First-principles data

HISS+SOC run on ZrS₂I₂ (space group C2/m), free-standing 2D crystal, 4-layer slab finished: electron affinity = 4.3 eV